crystal & space group & case & functional & remark & result \\
\hline
cubic Lu$_{3}$Ni$_{6}$Si$_{2}$ & Im$\bar{3}$m, no. 229 & r2SCAN-optimized geometry & PBEsol + Boltzmann transport with a constant mean free path & not checked against measurements & orbital magnetoresistance with the field perpendicular to the current (three-axis average, field × mean free path = 100 T nm) 5.9 %; orbital magnetoresistance with the field perpendicular to the current (three-axis average, field × mean free path = 1000 T nm) 130 %; orbital Δρ$_{∥}$/ρ$_{0}$ averaged over three axes at Bℓ = 100 T·nm 1.9 %; orbital Δρ$_{∥}$/ρ$_{0}$ averaged over three axes at Bℓ = 1000 T·nm 18 % \\
BaTiO$_{3}$ perovskite & - & Amm2 phase, (001) film biaxially strained by +2%, pseudocubic setting with a ≤ b & PBEsol on r2SCAN+rVV10 geometries & not checked against measurements & mean Z*$_{aa}$(O) -2.78 e; mean Born charge of oxygen in the b direction -2.78 e; mean O Born charge Z* parallel to the c axis -3.18 e \\